SCAN+rVV10 predicts that Ga3AlN2Sb2 in Pm has a reflectivity R(λ = 589 nm) of 52.41 %, a real refractive index (589 nm) of 2.091, an Im(ñ) at 589 nm of 2.832, a real refractive index (193 nm) of 1.327 and an Im(ñ) at 193 nm of 1.996.

GAM gives Sr2ZnWO6 in I4/m a median energy of optical excitations of 7.061 eV.

OFR2 gives ordered HgSi0.25Ge0.75 in Pmm2 (remark: doubtful: it includes the strain energy of another functional's geometry) a formation energy from the elements of 0.22 eV per atom.

PET-OMat-S (machine-learned potential) gives FeRu5Si4 in P4/mmm (remark: not the ground state) an incompressibility of 233 GPa.

GGA-PBEsol gives TaRhGa in Pnma a volume per atom of 15.2 Å^3/atom.

PET-OMat-S (machine-learned potential) gives UVC2 in Pnma (+2.25% uniaxial strain along [001]) a volume per atom of 12.0 Å^3/atom.

GGA-PBEsol predicts that PbCdS2 in I-42d has an electron band mass of 0.45 m_0.

r²SCAN gives Al2S3 in I41md (on the lattice of Al2Se3) an incompressibility of 22 GPa.